At the r²SCAN+U level, CdFe₂PaO₆ (No. 1) shows a magnetisation μ_0M of 0.094 T.
At the DFT (r2SCAN) level, HfMnAs2 (P-3m1) shows a magnetisation μ_0M of 0.63 T and a spin polarization ratio at the Fermi level of 0.0 %.
At the DFT (r2SCAN) level, Ba₃AlSn₂O₉ (No. 164) shows a magnetisation μ_0M of 0.058 T and a spin polarization ratio at the Fermi level of -94 %.
According to r²SCAN+U, SrMn₃O₆ (No. 9) has a magnetisation μ_0M of 1.05 T.
At the DFT (r2SCAN) level, Ca₂MnPd₃Ge₄ (No. 115) shows a magnetisation μ_0M of 0.21 T and a spin polarization ratio at the Fermi level of 8 %.
At the r²SCAN+rVV10 level, LaMgBi₂ (No. 129) shows a magnetisation μ_0M of 0.043 T and a spin polarization ratio at the Fermi level of 39 %.
According to DFT (r2SCAN), Ca₄AgBi (No. 15) has a magnetisation μ_0M of 0.025 T and a spin polarization ratio at the Fermi level of -22 %.
At the DFT (r2SCAN) level, Rh₃Sn (No. 139) shows a magnetisation μ_0M of 0.17 T and a spin polarization ratio at the Fermi level of 52 %.
At the r²SCAN+U level, LiIn₂NpCl₆ (No. 12) shows a magnetisation μ_0M of 0.17 T.
At the r²SCAN+U level, CrPO₄ (No. 62) shows a magnetisation μ_0M of 0.54 T.
According to DFT (r2SCAN), La₃TiN₄ (No. 31) has a magnetisation μ_0M of 0.062 T and a spin polarization ratio at the Fermi level of 52 %.
According to r²SCAN+U, Pu₂Br₂Cl₃ (No. 12) has a magnetisation μ_0M of 0.68 T and a spin polarization ratio at the Fermi level of 100 %.